Simulation summary

At the DFT-PBEsol level, the (10-10) facet of TiCr2Ag2Se6 (P-31m, No. 162) (10.8-Å-thick slab) (remark: doubtful: differences from other cells or methods may come from unequal k-meshes, smearings or other settings) shows a spin polarization P close to the Fermi level of 97.68 %.